Within HSE06, MgCdZnSe3 in P3m1 is found to have a calculated widest gap in the density of states around EF of 2.055 eV and a calculated HOMO-LUMO gap of 2.055 eV.
Within PET-OMAD-S (machine-learned potential), LaGaAl3(100) surface in I4mm (t_film = 6.4 Å) is found to have a surface energy γ of 0.83 J/m^2.
Within PET-OMAD-S (machine-learned potential), Cd3Hg9S10Se2 in Pm is found to have a VRH shear modulus G of 14.21 GPa, a Young's modulus (Voigt–Reuss–Hill average) of 39.37 GPa, a maximum phonon frequency at Γ (simulation cell) of 284.0 1/cm, a mixing enthalpy with respect to R3m Cd6S5Se and R3m Hg6S5Se of 0.722 meV per atom, a ν (Hill average) of 0.385 and a vL (polycrystal) of 3.283 km/s.
Within HSE06, a slab model of the (010) surface of LuYO4 (roughly 7 angstroms thick, using the ordered phase's crystallographic axes, outermost lutetium atoms replaced by scandium) is found to have a VBM depth below vacuum of 5.38 eV.
Within r2SCAN, Fe2Pd3Ni in C2/m is found to have a magnetization M of 1.42 Bohr magnetons per atom.
Within LDA, Sc4Pt2AuAg(11-20) surface in R-3m (t_film = 11.7 Å) (remark: doubtful: it includes the strain energy of another functional's geometry) is found to have a surface energy γ of 1.52 J/m^2.
A nitrogen-on-oxygen substitution in ScCuOS in R-3m (on 1 of 8 sublattice sites) was studied in r2SCAN, where its unit cell dimension a equals 3.619 Å, its lattice parameter c equals 29.07 Å, its average distance from the dopant site to its 4 nearest neighbors equals 2.086 Å and its atomic volume change ΔΩ/Ω0 equals 0.986 %.
Within HSEsol, an indium-on-gallium substitution in AgZn2GaSe4 in Pm (on 1 of 4 sublattice sites) is found to have a calculated widest gap in the density of states around EF of 0.500 eV and a calculated HOMO-LUMO gap of 0.500 eV.